Computed values

Q: What does LDA give for orthorhombic MnCoPtNi in No. 47 (+3% (001) biaxial strain)?
A: The net magnetization is 1.08 μB/atom.